LAK ΔSCF on r2SCAN geometries predicts that a Zn atom (neighbours O at 1.88, 2.02 and 2.22 Å; H at 1.60 Å; nearest metal Zn at 2.92 Å; 1.6 Å from the defect) at interstitial H (charge -1; as H on metal; nearest metals Zn at 1.6 Å, Zn at 2.6 Å, Ga at 2.7 Å, Zn at 3.1 Å and In at 3.1 Å) in low-density amorphous InGaZnO4 (5.24 g/cm³) (remark: not checked against measurements; a learned potential made the glass; usually not the lowest form at this charge; without the cell's charged background, about 0.2 eV higher per unit of positive charge) has a Zn 2p XPS binding energy shift vs. the mean over Zn atoms in the defect-free film of -0.34 eV.